Compound & Space group & Method & net spin moment [μ_B/atom] \\
\hline
Ga4B9N9S4 & #156 & r2SCAN+rVV10 & 0.00 \\
MnMo & #221 & DFT-PBE & 0.00 \\
BeMgSi & #129 & DFT (r2SCAN) & 0.00 \\
BeGeN2 & Pna21 & hybrid DFT (HSE06) & 0.00 \\
Bi2Ir & #14 & DFT-PBE & 0.00 \\
SiH2F2 & Fmm2 & r2SCAN+D4 & 0.00 \\
NbCuBr6 & #148 & r2SCAN+D4 & 0.00 \\
BiYCe & #139 & DFT-PBE & 0.00 \\
Mn3Co2F10 & #12 & r2SCAN+U & 0.07 \\
SrCrO2 & Amm2 & r2SCAN+U & 0.00 \\
Be2Cu2Co & #139 & DFT (r2SCAN) & 0.00 \\
WMn2NiO6 & #146 & r2SCAN+U & 0.00 \\